First-principles data

* Rh(CO)* → Rh* + CO* on the Al/Rh-terminated (110) surface of RhAl: harmonic transition-state theory on optB88-vdW//rev-vdW-DF2 (remark: the same calculation in rev-vdW-DF2 missed its lab check on barriers) log10 of the forward rate constant in s⁻¹ (200 °C) 7.7, log10 of the forward rate constant in s⁻¹ (300 °C) 8.5, log10 of the forward rate constant in s⁻¹ (400 °C) 9.1, log10 of the backward rate constant in s⁻¹ (300 °C, per site at unit coverages) 10.1
* Al(CH₃)BrCl(ads) → AlBrCl(ads) + CH₃(ads) on Al₃Ta(110) with Al termination: harmonic transition-state theory on rev-vdW-DF2 (remark: this method missed its lab check on barriers; the saddle has no imaginary mode on a rigid slab) log10 of the forward rate constant in s⁻¹ (200 °C) 4.2, log10 of the forward rate constant in s⁻¹ (300 °C) 5.6, log10 of the forward rate constant in s⁻¹ (400 °C) 6.6, log10 of the backward rate constant in s⁻¹ (300 °C, per site at unit coverages) 10.2, log10 of the reaction probability per collision from the gas (300 °C) 0.0
* reaction Ru(PF3)* → Ru* + PF3* on Ru(0001) precovered with 5.9 CO per nm², cell cross-section 1.02 nm^2: harmonic transition-state theory on rev-vdW-DF2 (remark: this method missed its lab check on clean surfaces' barriers) log10 of the forward rate constant in s⁻¹ (200 °C) 9.1, log10 of the forward rate constant in s⁻¹ (300 °C) 9.6, log10 of the forward rate constant in s⁻¹ (400 °C) 10.0, log10 of the backward rate constant in s⁻¹ (300 °C, per site at unit coverages) 8.9
* the reaction CCCCC* → CCC* + C2* on Si-terminated PtSi(011) (axes b < a < c): harmonic transition-state theory on optB88-vdW//rev-vdW-DF2 (remark: the same calculation in rev-vdW-DF2 missed its lab check on barriers; a much lower path may exist) log10 of the forward rate constant in s⁻¹ (200 °C) -14.2, log10 of the forward rate constant in s⁻¹ (300 °C) -9.5, log10 of the forward rate constant in s⁻¹ (400 °C) -6.1